Computed values

formula & symmetry & system & theory & result \\
\hline
wurtzite aluminium nitride & P6$_3$mc & Ga$_{\mathrm{Al}}$-Ca$_{\mathrm{Al}}$ complex & r²SCAN & lowest obtained energy ΔE$_{min}$ at 4.37 Å defect spacing and charge -1, measured from the closest-pair configuration -0.05 eV \\
wurtzite gallium mononitride & - & S$_{\mathrm{N}}$-S$_{\mathrm{N}}$ complex & r²SCAN & lowest obtained energy ΔE$_{min}$ at 4.5 Å defect spacing and charge +2, measured from the closest-pair configuration -0.20 eV \\
ZB gallium monoarsenide & - & O$_{\mathrm{As}}$-Be$_{\mathrm{Ga}}$ complex & r²SCAN & lowest obtained energy ΔE$_{min}$ at 4.7 Å defect spacing and charge 0, measured from the closest-pair configuration 0.37 eV \\
monoclinic ZrO2 & P21/c & N on O's site next to Ti on Zr's site & r²SCAN & lowest obtained energy ΔE$_{min}$ at 4.63 Å defect spacing and charge -1, measured from the closest-pair configuration 0.12 eV; lowest obtained energy ΔE$_{min}$ at 4.94 Å defect spacing and charge -1, measured from the closest-pair configuration 0.12 eV \\
C (carbon) & Fd$\bar{3}$m & B$_{\mathrm{C}}$-As$_{\mathrm{C}}$ complex & r²SCAN & lowest obtained energy ΔE$_{min}$ at 2.52 Å defect spacing and charge 0, measured from the closest-pair configuration -0.15 eV; lowest obtained energy ΔE$_{min}$ at 2.95 Å defect spacing and charge 0, measured from the closest-pair configuration -0.01 eV; lowest obtained energy ΔE$_{min}$ at 3.56 Å defect spacing and charge 0, measured from the closest-pair configuration 0.20 eV \\
alpha-calcium difluoride & - & V$_{\mathrm{F}}$-V$_{\mathrm{Ca}}$ complex & r²SCAN & lowest obtained energy ΔE$_{min}$ at 4.51 Å defect spacing and charge -1, measured from the closest-pair configuration 0.32 eV \\
α-aluminium oxide & - & Zn$_{\mathrm{Al}}$-Ga$_{\mathrm{Al}}$ complex & r²SCAN & lowest obtained energy ΔE$_{min}$ at 3.85 Å defect spacing and charge -1, measured from the closest-pair configuration -0.02 eV \\
diamond-cubic Ge & Fd-3m & Ga on Ge's site next to N on Ge's site & r²SCAN & lowest obtained energy ΔE$_{min}$ at 4.01 Å defect spacing and charge 0, measured from the closest-pair configuration 0.56 eV; lowest obtained energy ΔE$_{min}$ at 4.71 Å defect spacing and charge 0, measured from the closest-pair configuration 0.68 eV; lowest obtained energy ΔE$_{min}$ at 5.68 Å defect spacing and charge 0, measured from the closest-pair configuration 0.68 eV \\
c-boron nitride & - & V$_{\mathrm{B}}$-O$_{\mathrm{N}}$ complex & r²SCAN & lowest obtained energy ΔE$_{min}$ at 2.99 Å defect spacing and charge -2, measured from the closest-pair configuration 2.13 eV \\
monoclinic hafnium dioxide & P2$_1$/c & Zr$_{\mathrm{Hf}}$-Ca$_{\mathrm{Hf}}$ complex & r²SCAN & lowest obtained energy ΔE$_{min}$ at 4.54 Å defect spacing and charge -2, measured from the closest-pair configuration 0.02 eV \\
rutile tin(IV) oxide & - & F$_{\mathrm{O}}$-Al$_{\mathrm{Sn}}$ complex & r²SCAN & lowest obtained energy ΔE$_{min}$ at 3.61 Å defect spacing and charge 0, measured from the closest-pair configuration 0.43 eV; lowest obtained energy ΔE$_{min}$ at 3.81 Å defect spacing and charge 0, measured from the closest-pair configuration 0.54 eV; lowest obtained energy ΔE$_{min}$ at 4.26 Å defect spacing and charge 0, measured from the closest-pair configuration 0.46 eV; lowest obtained energy ΔE$_{min}$ at 4.67 Å defect spacing and charge 0, measured from the closest-pair configuration 0.46 eV; lowest obtained energy ΔE$_{min}$ at 4.83 Å defect spacing and charge 0, measured from the closest-pair configuration 0.47 eV \\
wurtzite zinc monoxide & P6$_3$mc & S$_{\mathrm{O}}$-S$_{\mathrm{O}}$ complex & r²SCAN & lowest obtained energy ΔE$_{min}$ at 4.56 Å defect spacing and charge 0, measured from the closest-pair configuration -0.10 eV \\
CuAu-type GaInAs$_2$ & - & Zn$_{\mathrm{Ga}}$-C$_{\mathrm{As}}$ complex, modeled as an ordered alloy & r²SCAN & lowest obtained energy ΔE$_{min}$ at 4.84 Å defect spacing and charge -2, measured from the closest-pair configuration -0.15 eV; lowest obtained energy ΔE$_{min}$ at 5.01 Å defect spacing and charge -2, measured from the closest-pair configuration -0.14 eV \\
zinc blende aluminium arsenide & - & Be$_{\mathrm{Al}}$-Be$_{\mathrm{Al}}$ complex & r²SCAN & lowest obtained energy ΔE$_{min}$ at 5.68 Å defect spacing and charge -2, measured from the closest-pair configuration -0.13 eV \\
4H-carborundum & P6$_3$mc & Ga$_{\mathrm{Si}}$-F$_{\mathrm{C}}$ complex & r²SCAN & lowest obtained energy ΔE$_{min}$ at 3.61 Å defect spacing and charge +2, measured from the closest-pair configuration 1.12 eV \\
InGaZnO$_4$ (indium gallium zinc oxide) & P2/m & Si$_{\mathrm{Ga}}$-F$_{\mathrm{O}}$ complex, modeled as an ordered alloy & r²SCAN & lowest obtained energy ΔE$_{min}$ at 3.79 Å defect spacing and charge +2, measured from the closest-pair configuration 0.07 eV; lowest obtained energy ΔE$_{min}$ at 3.92 Å defect spacing and charge +2, measured from the closest-pair configuration 0.05 eV; lowest obtained energy ΔE$_{min}$ at 3.94 Å defect spacing and charge +2, measured from the closest-pair configuration 0.18 eV \\
zinc-blende InP & F-43m & Be on In's site next to S on P's site & r²SCAN & lowest obtained energy ΔE$_{min}$ at 4.9 Å defect spacing and charge 0, measured from the closest-pair configuration 0.09 eV \\
c-elemental silicon & - & Sn$_{\mathrm{Si}}$-As$_{\mathrm{Si}}$ complex & r²SCAN & lowest obtained energy ΔE$_{min}$ at 3.85 Å defect spacing and charge +1, measured from the closest-pair configuration 0.15 eV; lowest obtained energy ΔE$_{min}$ at 4.52 Å defect spacing and charge +1, measured from the closest-pair configuration 0.16 eV; lowest obtained energy ΔE$_{min}$ at 5.45 Å defect spacing and charge +1, measured from the closest-pair configuration 0.15 eV \\
beta-gallia & C2/m & Si$_{\mathrm{Ga}}$-Be$_{\mathrm{Ga}}$ complex & r²SCAN & lowest obtained energy ΔE$_{min}$ at 4.34 Å defect spacing and charge 0, measured from the closest-pair configuration 0.04 eV \\
rhombohedral lanthanum aluminum oxide & - & V$_{\mathrm{O}}$-V$_{\mathrm{O}}$ complex & r²SCAN & lowest obtained energy ΔE$_{min}$ at 5.37 Å defect spacing and charge +4, measured from the closest-pair configuration 0.15 eV \\